Simulation summary

Crystal, Symmetry, Case, Functional, Average nearest-neighbor distance around Hf (CN = 3) [angstrom]
ordered Hf₀.₅Ti₀.₅V₂MoN₂, "Pmm2, no. 25", (1+1) SL, DFT-r2SCAN, 2.103